## bare Pd(111), surface Pd atom (bonded to 9 Pd, and to Si of the adsorbate; level with the adsorbate-free surface's top heavy atom) beside reacted SiH4 (split into SiH (on Pd) and 3 × H (on Pd)), coverage 0.95 per nm²
PBEsol ΔSCF on r2SCAN+rVV10 geometries results
remark: its lab check passed, but had no case like this; other products may be lower
Pd 3d5/2 binding energy (referenced to the Fermi level, calibrated to one measured line): 335.78 eV
Pd 3d5/2 CLS relative to the substrate component: 0.69 eV